crystal; symmetry; case; functional; remark; defect formation enthalpy ΔHf [eV]
Ga2Ir2Ta2Zr; #166; neutral antisite Ir on the Ta sublattice, 28-atom supercell, referenced to the pure elements; GGA-PBEsol; -; -0.2
MnGaAl; P42/mmc; neutral H interstitial, 24-atom cell, from the pure elements; r²SCAN; -; 0.4
RuCoSrGe2; #119; neutral Ge monovacancy, 25-atom supercell, referenced to the pure elements; MACE-MPA-0 (machine-learned potential); -; 3.0
In4SnO8; C2/m; neutral In vacancy (4-fold site), 26-atom cell, from the pure elements; optB88-vdW; -; 8.2
Sc8CN3S3; R-3m; neutral S-on-C antisite, 60-atom cell, from the pure elements; r²SCAN; -; -1.5
Sn4S3Se4Te; #6; neutral antisite S on the Sn sublattice (next to 4 S and 2 Se), 24-atom supercell, referenced to the pure elements; LDA; doubtful: it includes the strain energy of another functional's geometry; 2.6
InSc2Y3N6; #10; neutral antisite Sc on the Y sublattice (site 2 of 2), 24-atom supercell, referenced to the pure elements; LDA; doubtful: it includes the strain energy of another functional's geometry; -0.2
Ag15Pd; #187; neutral native Ag interstitial, supercell size: 32 atoms, chemical potential limit: Ag-rich; r²SCAN; doubtful; 3.5
Al6Ga2N7P; #156; neutral Al monovacancy (site 5 of 6), 48-atom supercell, referenced to the pure elements; r2SCAN+SOC; doubtful: it includes the strain energy of another functional's geometry; 1.5
LuCsTe2; #166; neutral native Te interstitial, 28-atom supercell, referenced to the pure elements; r²SCAN; -; 1.7
MgRuCo2C; P4/mmm; neutral Mg vacancy, 30-atom cell, from the pure elements; HSE; doubtful: it includes the strain energy of another functional's geometry; 2.0
Nb2PtS4Se2; #12; neutral Nb monovacancy, 27-atom supercell, referenced to the pure elements; rVV10; -; 5.8
iridium monoboride (IrB); #194; neutral H interstitial defect, supercell size: 32 atoms, chemical potential limit: Ir-rich; SevenNet-l3i5 (machine-learned potential); doubtful: it relaxed to a cell whose proportions differ from the given one's by over 8%; 1.1
MgLaPtGe2; I-4m2; neutral Ge vacancy, 25-atom cell, from the pure elements; SevenNet-0 (machine-learned potential); -; 0.7
CaSrPI; #160; neutral P monovacancy, 28-atom supercell, referenced to the pure elements; AM05; doubtful: it includes the strain energy of another functional's geometry; 4.3
Hf3Ti5Si8; Pm; neutral Ti vacancy (site 4 of 5), 32-atom cell, from the pure elements; GGA-PBEsol; -; 3.5
Al4AgCoRu2; #166; neutral Al monovacancy (14-fold site), 32-atom supercell, referenced to the pure elements; PET-OMat-S (machine-learned potential); -; 2.7
CdYb2S4; #141; neutral Cd monovacancy, 28-atom supercell, referenced to the pure elements; HSE; doubtful: it includes the strain energy of another functional's geometry; 4.8
CdPb2Se2Te; #164; neutral Pb monovacancy, 24-atom supercell, referenced to the pure elements; r²SCAN; -; 2.2
AlIn2As3; #186; neutral antisite As on the In sublattice (site 2 of 2), 36-atom supercell, referenced to the pure elements; r²SCAN; -; 1.9
H2Pb3O3I2; P-1; neutral I vacancy (1-fold site), 40-atom cell, from the pure elements; r²SCAN; -; 2.9
Sn2CuPd5; #55; neutral Sn monovacancy, 32-atom supercell, referenced to the pure elements; PET-MAD-S 1.6 (machine-learned potential); -; 2.3
Al3Ru6NbTi2; #164; neutral antisite Al on the Ru sublattice (next to 4 Al, 1 Nb and 3 Ti), 36-atom supercell, referenced to the pure elements; HSE; doubtful: it includes the strain energy of another functional's geometry; -0.3
VTe2H; R3m; neutral V vacancy, 28-atom cell, from the pure elements; LDA; doubtful: it includes the strain energy of another functional's geometry; 3.8